{"formula": "CrFeCoSi", "sg": "F-43m", "xc": "r2SCAN", "remark": "metallic, and in good metals electrons carry most of the heat", "Pugh's ductility index (B/G)": 2.59, "P-wave velocity V_P [km s⁻¹]": 7.09, "shear-wave speed c_s [km s⁻¹]": 3.58, "mean sound velocity v_m [km s⁻¹]": 4.01, "Debye temperature θ_D [K]": 540, "minimum lattice contribution to the thermal conductivity [W/(m K)]": 1.6}
{"formula": "α-CdCrO4", "xc": "r2SCAN", "Pugh's ductility index (B/G)": 2.19, "P-wave velocity V_P [km s⁻¹]": 4.63, "shear-wave speed c_s [km s⁻¹]": 2.47, "mean sound velocity v_m [km s⁻¹]": 2.75, "Debye temperature θ_D [K]": 338, "minimum lattice contribution to the thermal conductivity [W/(m K)]": 0.90}
{"formula": "CoRh2Ir", "sg": "I4/mmm", "xc": "r2SCAN", "remark": "metallic, and in good metals electrons carry most of the heat", "Pugh's ductility index (B/G)": 1.78, "P-wave velocity V_P [km s⁻¹]": 5.76, "shear-wave speed c_s [km s⁻¹]": 3.27, "mean sound velocity v_m [km s⁻¹]": 3.63, "Debye temperature θ_D [K]": 457, "minimum lattice contribution to the thermal conductivity [W/(m K)]": 1.2}
{"formula": "Ca2CuGeSi2", "sg": "Fmmm", "xc": "r2SCAN", "remark": "metallic, and in good metals electrons carry most of the heat", "Pugh's ductility index (B/G)": 1.28, "P-wave velocity V_P [km s⁻¹]": 6.24, "shear-wave speed c_s [km s⁻¹]": 3.86, "mean sound velocity v_m [km s⁻¹]": 4.25, "Debye temperature θ_D [K]": 462, "minimum lattice contribution to the thermal conductivity [W/(m K)]": 1.0}
{"formula": "ordered Sc2CTe0.5S0.5", "sg": "P-6m2", "xc": "r2SCAN", "remark": "metallic, and in good metals electrons carry most of the heat", "Pugh's ductility index (B/G)": 1.49, "P-wave velocity V_P [km s⁻¹]": 7.09, "shear-wave speed c_s [km s⁻¹]": 4.22, "mean sound velocity v_m [km s⁻¹]": 4.67, "Debye temperature θ_D [K]": 544, "minimum lattice contribution to the thermal conductivity [W/(m K)]": 1.3}
{"formula": "Li2C2O2N8·4H2O", "sg": "P-1", "xc": "r²SCAN+rVV10", "Pugh's ductility index (B/G)": 2.44, "P-wave velocity V_P [km s⁻¹]": 4.95, "shear-wave speed c_s [km s⁻¹]": 2.54, "mean sound velocity v_m [km s⁻¹]": 2.85, "Debye temperature θ_D [K]": 412, "minimum lattice contribution to the thermal conductivity [W/(m K)]": 1.3}
{"formula": "La2NiGa7", "sg": "P4mm", "xc": "r2SCAN", "remark": "metallic, and in good metals electrons carry most of the heat", "Pugh's ductility index (B/G)": 1.88, "P-wave velocity V_P [km s⁻¹]": 4.49, "shear-wave speed c_s [km s⁻¹]": 2.50, "mean sound velocity v_m [km s⁻¹]": 2.79, "Debye temperature θ_D [K]": 308, "minimum lattice contribution to the thermal conductivity [W/(m K)]": 0.73}
{"formula": "Ta5Mn4Ru", "sg": "P4/mmm", "xc": "r2SCAN", "remark": "metallic, and in good metals electrons carry most of the heat", "Pugh's ductility index (B/G)": 2.06, "P-wave velocity V_P [km s⁻¹]": 5.51, "shear-wave speed c_s [km s⁻¹]": 2.99, "mean sound velocity v_m [km s⁻¹]": 3.34, "Debye temperature θ_D [K]": 408, "minimum lattice contribution to the thermal conductivity [W/(m K)]": 1.1}
{"formula": "CrRhPd6", "sg": "P4/mmm", "xc": "r2SCAN", "remark": "metallic, and in good metals electrons carry most of the heat", "Pugh's ductility index (B/G)": 2.68, "P-wave velocity V_P [km s⁻¹]": 4.93, "shear-wave speed c_s [km s⁻¹]": 2.46, "mean sound velocity v_m [km s⁻¹]": 2.76, "Debye temperature θ_D [K]": 335, "minimum lattice contribution to the thermal conductivity [W/(m K)]": 0.91}
{"formula": "Tb3Au3Sb4", "sg": "I-43d", "xc": "r2SCAN", "Pugh's ductility index (B/G)": 2.00, "P-wave velocity V_P [km s⁻¹]": 3.71, "shear-wave speed c_s [km s⁻¹]": 2.03, "mean sound velocity v_m [km s⁻¹]": 2.26, "Debye temperature θ_D [K]": 233, "minimum lattice contribution to the thermal conductivity [W/(m K)]": 0.52}
{"formula": "C16H26N2O7", "sg": "P1", "xc": "r²SCAN+rVV10", "Pugh's ductility index (B/G)": 2.10, "P-wave velocity V_P [km s⁻¹]": 4.32, "shear-wave speed c_s [km s⁻¹]": 2.33, "mean sound velocity v_m [km s⁻¹]": 2.60, "Debye temperature θ_D [K]": 385, "minimum lattice contribution to the thermal conductivity [W/(m K)]": 1.2}
{"formula": "SrB2O4", "sg": "P2_1/c", "xc": "r2SCAN", "Pugh's ductility index (B/G)": 1.59, "P-wave velocity V_P [km s⁻¹]": 7.26, "shear-wave speed c_s [km s⁻¹]": 4.25, "mean sound velocity v_m [km s⁻¹]": 4.71, "Debye temperature θ_D [K]": 649, "minimum lattice contribution to the thermal conductivity [W/(m K)]": 1.9}
{"formula": "Sr2PtZn", "sg": "P21/m", "xc": "r2SCAN", "remark": "metallic, and in good metals electrons carry most of the heat", "Pugh's ductility index (B/G)": 2.05, "P-wave velocity V_P [km s⁻¹]": 3.13, "shear-wave speed c_s [km s⁻¹]": 1.70, "mean sound velocity v_m [km s⁻¹]": 1.90, "Debye temperature θ_D [K]": 185, "minimum lattice contribution to the thermal conductivity [W/(m K)]": 0.39}
{"formula": "Ba2CaBi2", "sg": "Ibam", "xc": "r²SCAN+rVV10", "Pugh's ductility index (B/G)": 2.38, "P-wave velocity V_P [km s⁻¹]": 2.76, "shear-wave speed c_s [km s⁻¹]": 1.43, "mean sound velocity v_m [km s⁻¹]": 1.60, "Debye temperature θ_D [K]": 136, "minimum lattice contribution to the thermal conductivity [W/(m K)]": 0.25}
{"formula": "Ni2Ti3V(PO4)6", "sg": "P1", "xc": "r²SCAN+U", "Pugh's ductility index (B/G)": 2.59, "P-wave velocity V_P [km s⁻¹]": 8.04, "shear-wave speed c_s [km s⁻¹]": 4.06, "mean sound velocity v_m [km s⁻¹]": 4.55, "Debye temperature θ_D [K]": 591, "minimum lattice contribution to the thermal conductivity [W/(m K)]": 1.7}
{"formula": "Ca2Si5N8", "sg": "P21", "xc": "r2SCAN", "Pugh's ductility index (B/G)": 1.63, "P-wave velocity V_P [km s⁻¹]": 9.23, "shear-wave speed c_s [km s⁻¹]": 5.37, "mean sound velocity v_m [km s⁻¹]": 5.95, "Debye temperature θ_D [K]": 780, "minimum lattice contribution to the thermal conductivity [W/(m K)]": 2.2}
{"formula": "SrAu2BiSb", "sg": "P2_1/m", "xc": "r²SCAN+rVV10", "remark": "metallic, and in good metals electrons carry most of the heat", "Pugh's ductility index (B/G)": 3.22, "P-wave velocity V_P [km s⁻¹]": 3.07, "shear-wave speed c_s [km s⁻¹]": 1.44, "mean sound velocity v_m [km s⁻¹]": 1.62, "Debye temperature θ_D [K]": 162, "minimum lattice contribution to the thermal conductivity [W/(m K)]": 0.37}
{"formula": "sodalite-type Cd4Al6O12S", "xc": "r2SCAN", "Pugh's ductility index (B/G)": 3.13, "P-wave velocity V_P [km s⁻¹]": 6.21, "shear-wave speed c_s [km s⁻¹]": 2.94, "mean sound velocity v_m [km s⁻¹]": 3.31, "Debye temperature θ_D [K]": 399, "minimum lattice contribution to the thermal conductivity [W/(m K)]": 1.1}
{"formula": "Mg3Ru5P4", "sg": "Pm", "xc": "r2SCAN", "remark": "metallic, and in good metals electrons carry most of the heat", "Pugh's ductility index (B/G)": 2.38, "P-wave velocity V_P [km s⁻¹]": 6.27, "shear-wave speed c_s [km s⁻¹]": 3.25, "mean sound velocity v_m [km s⁻¹]": 3.64, "Debye temperature θ_D [K]": 448, "minimum lattice contribution to the thermal conductivity [W/(m K)]": 1.2}
{"formula": "Mg5RhPd4", "sg": "P4/mmm", "xc": "r2SCAN", "remark": "metallic, and in good metals electrons carry most of the heat", "Pugh's ductility index (B/G)": 2.59, "P-wave velocity V_P [km s⁻¹]": 4.87, "shear-wave speed c_s [km s⁻¹]": 2.46, "mean sound velocity v_m [km s⁻¹]": 2.76, "Debye temperature θ_D [K]": 330, "minimum lattice contribution to the thermal conductivity [W/(m K)]": 0.88}
{"formula": "Y2BC", "sg": "C2/m", "xc": "r²SCAN+rVV10", "remark": "metallic, and in good metals electrons carry most of the heat", "Pugh's ductility index (B/G)": 1.49, "P-wave velocity V_P [km s⁻¹]": 5.32, "shear-wave speed c_s [km s⁻¹]": 3.16, "mean sound velocity v_m [km s⁻¹]": 3.50, "Debye temperature θ_D [K]": 391, "minimum lattice contribution to the thermal conductivity [W/(m K)]": 0.91}
{"formula": "La2FeC", "sg": "Immm", "xc": "r²SCAN+rVV10", "remark": "metallic, and in good metals electrons carry most of the heat", "Pugh's ductility index (B/G)": 2.12, "P-wave velocity V_P [km s⁻¹]": 3.59, "shear-wave speed c_s [km s⁻¹]": 1.93, "mean sound velocity v_m [km s⁻¹]": 2.15, "Debye temperature θ_D [K]": 218, "minimum lattice contribution to the thermal conductivity [W/(m K)]": 0.48}
{"formula": "Hf5Mn4Rh", "sg": "P4/mmm", "xc": "r2SCAN", "remark": "metallic, and in good metals electrons carry most of the heat", "Pugh's ductility index (B/G)": 1.87, "P-wave velocity V_P [km s⁻¹]": 4.29, "shear-wave speed c_s [km s⁻¹]": 2.39, "mean sound velocity v_m [km s⁻¹]": 2.67, "Debye temperature θ_D [K]": 312, "minimum lattice contribution to the thermal conductivity [W/(m K)]": 0.78}
{"formula": "Cr2FeC2", "sg": "Cmcm", "xc": "r2SCAN", "remark": "metallic, and in good metals electrons carry most of the heat", "Pugh's ductility index (B/G)": 1.59, "P-wave velocity V_P [km s⁻¹]": 7.35, "shear-wave speed c_s [km s⁻¹]": 4.30, "mean sound velocity v_m [km s⁻¹]": 4.77, "Debye temperature θ_D [K]": 682, "minimum lattice contribution to the thermal conductivity [W/(m K)]": 2.1}